CuPt-ordered Ga2PAs in R3m (under biaxial strain of +0.75% in the (11-20) plane) was studied in PBEsol, where its calculated bandgap energy equals 0.83 eV. When unstrained GaP0.5As0.5 (alloy, F-43m) is measured, the band gap is 2.05 eV.
tetragonal V2AgO4 in I41/amd (spin-restricted) was studied in r²SCAN (remark: doubtful: it includes the strain energy of another functional's geometry), where its relative energy vs. FM start equals 556.9 meV per V atom.
Within r²SCAN, rhombohedral Ga2InN3 in R3 (uniaxial [0001] strain of +1.6%) is found to have a reciprocal of the direction-averaged inverse hole effective mass of 0.322 mₑ, an E_strain of 2.831 meV/atom and a tension-positive uniaxial stress of 4.556 GPa.
Within PBE+D3(BJ), tetragonal Al5P4As in I-4 is found to have a mean atomic volume of 20.7 Å³ per atom.
Within PET-OMat-S (machine-learned potential), tetragonal CaFe2P2 in I4/mmm is found to have an E_f of -0.86 eV/atom.
cubic InCoF4 in P-43m was studied in PBE (remark: doubtful), where its density of states within about 0.2 eV of the Fermi energy equals 0.377 states/eV per atom and its spin polarization near the Fermi level equals -71.73 %.
Within HSEsol, monoclinic Al3As2PO12 in C2 is found to have a calculated direct gap Eg,dir of 6.029 eV.
Within PBEsol, trigonal WSiC2 in P3m1 is found to have a theoretical density of 8.597 g/cm3, a mean NN distance of 1.921 angstrom, a lattice parameter a of 3.080 angstrom, a c-axis lattice parameter of 11.09 angstrom and an average distance from the W site to its 4 nearest neighbors of 2.041 angstrom.
Within PET-OMat-S (machine-learned potential), tetragonal Co2As in P4/nmm is found to have a lowest optical-branch frequency at the BZ center (negative for an imaginary mode) of 86.54 cm-1.
Within PBE, tetragonal Pb2AlNbO6 in P4/mmm (uniaxial [110] strain of +2%) is found to have a mean atomic volume of 12.7 Å³ per atom.
Si was studied in PBE, where its calculated direct gap Eg,dir equals 2.559 eV. As measured, it has a smallest direct gap of 3.4 eV (298 K, at Γ).
Mo2Ta2S7Se in P3m1 was studied in optB88-vdW, where its density of states within about 0.4 eV of the Fermi energy equals 0.338 states/eV per atom.
Within PBEsol, epsilon-FeSi in P213 is found to have a mean atomic volume of 10.7 Å³ per atom.
Within SevenNet-0+D3(BJ) (machine-learned potential), orthorhombic LiAlBr4 in Cmmm is found to have a mean atomic volume of 24.8 Å³ per atom.
Within r²SCAN+rVV10, TaMoN2 in P3m1 is found to have a density of states within about 0.2 eV of the Fermi energy of 0.548 states/eV per atom.
Within PBEsol, monoclinic HfZr4N5 in C2/m is found to have a density of states within about 0.2 eV of the Fermi energy of 0.323 states/eV per atom.